Crystal; Space group; Case; Method; Remark; Result
ordered Cs0.5K0.5Cl; R-3m; biaxial ε∥ = +0.5%, (0001) plane; PBE0@PBE; -; calculated band gap 7.09 eV
Ti4Ni7Ge6; Im-3m; -; PET-OMat-S (machine-learned potential); -; energy of formation -0.51 eV/atom
BeZn3Te4; Cm; Cm-type order, 42% pairs of dissimilar atoms; DFT (PBE); -; calculated band gap 1.57 eV
ordered ZnS0.5Te0.5; P3m1; under uniaxial strain of -2.25% in the [1-100] direction; Stillinger-Weber (force field); -; volume 24.0 Å³/atom
TaNbW5Mo; R3m; -; DFT (r2SCAN); -; energy of formation -0.07 eV/atom
PbZn4S4Se; R3m; -; DFT (PBEsol); -; mean electron mass 0.98 m_e
Sr2ZrRuO6; I4/m; -1.5% biaxial strain in the (001) plane; DFT (PBEsol); doubtful: the average over energy may be far from the value at the Fermi level itself, and can even change the other way; density of states within about 0.2 eV of the Fermi level 0.268 states/eV per atom
Nd2FeNi2Ge5; Ibam; -; DFT (PBE); -; "lattice constant a 9.868 Å; lattice constant b 11.86 Å; lattice constant c 5.936 Å"
Tl4O3; -; 2D sheet, biaxially strained in plane by +2%; HSE06@PBE; -; calculated band gap 1.68 eV
CuInSnO4; Pmc21; pressure: 10 GPa; DFT (PBE); -; density of states within about 0.4 eV of the Fermi level 0.178 states/eV per atom
Ba4Ti3O10; Cmce; pressure: 9 GPa; DFT (r2SCAN); -; "longest distance from Ba to its first shell of neighbours 2.804 Å; change in volume -5.656 %"
Pt6GeSi2; P-6; pressure: 9 GPa; DFT (PBEsol); -; "lattice constant a 6.491 Å; lattice constant c 3.481 Å; density 16.99 g/cm³; mean distance to the nearest neighbour 2.443 Å; mean distance from the Pt site to its first shell of neighbours 2.658 Å"
ordered Ba0.75Sr0.25Te; Pm-3m; -; DFT (PBE); -; calculated band gap 1.57 eV
CoAg3; Pmm2; under uniaxial strain of -1.5% in the [100] direction; PET-OMat-S (machine-learned potential); -; "energy relative to the unstrained cell 1.429 meV/atom; uniaxial stress, positive in tension -1.953 GPa"
GeReSe4; P3m1; pressure: 1.5 GPa; rev-vdW-DF2; -; volume 21.0 Å³/atom
ZrSiC2; P3m1; -; DFT (PBE); without LO-TO splitting; top optical phonon 792 cm-1